DFT results

crystal  space group  case  theory  remark  result
Ba2Sr7  No. 162  neutral H interstitial (H_i), 27-atom host supercell  r2SCAN+D3(BJ)  doubtful: the moment doesn't fit the electron count, so bands are partly filled on this k-mesh  net μ_spin per cell 2 Bohr magnetons; maximum site-projected spin moment 0.030 Bohr magnetons
Sc3GaO  Cmcm  -  SevenNet-l3i5 (machine-learned potential)  -  shear modulus (VRH average) 40.69 GPa; Hill Young's modulus EH 106.3 GPa; νH 0.306; aggregate compressional wave velocity VP 5.827 km/s; aggregate shear-wave velocity VS 3.082 km/s; θD from elastic constants 398.1 K
ZrFe2Zn20  No. 227  -  r2SCAN  -  volume 14.1 Å3/atom
Hf2ZrNbS8  No. 156  Br incorporated on the S sublattice (Br_S) (site 1 of 8), substitution level 1/32  MACE-MPA-0 (machine-learned potential)  doubtful: it includes the strain energy of another functional's geometry  substitution energy E_sub 0.06 eV
MnSe  I-4m2  -  LDA  -  maximum site-projected spin moment 4.531 Bohr magnetons
BaIr2Sn2  Cmme  Ga substituting for Sn (4-fold site), 1 in 12  vdW-DF-cx  -  electronic DOS in a window of about ±0.4 eV centered on the Fermi energy 0.585 states/eV per atom
CoAs2O6  No. 162  -  r2SCAN  not the ground state  net spin moment 0.33 μB/atom
Al2Fe25  No. 139  mid pair  TM  -  electronic DOS in a window of about ±0.4 eV centered on the Fermi energy 0.860 states/eV per atom; degree of spin polarisation around EF -26.29 %; net μ_spin per cell 60.75 Bohr magnetons; maximum site-projected spin moment 2.490 Bohr magnetons